1. Ti$_{2}$FeH$_{2}$ (I4/mmm): DFT-PBEsol formation energy -0.50 eV per atom
2. CdZn$_{4}$S$_{3}$Te$_{2}$ (R3m): HISS elastic constant C13 37.63 GPa, elastic constant C33 122.8 GPa, elastic constant C44 22.69 GPa, Poisson's ratio (Hill average) 0.309, longitudinal speed of sound in a polycrystal 4.458 km/s, transverse speed of sound in a polycrystal 2.344 km/s
3. SnSi3O8 (Pmmm): r²SCAN+rVV10 mean electron effective mass 0.38 electron masses
4. NbRhCu$_{4}$ (F$\bar{4}$3m), under 3 GPa: DFT-r2SCAN density of states within about 0.2 eV of the Fermi level 0.290 states/eV per atom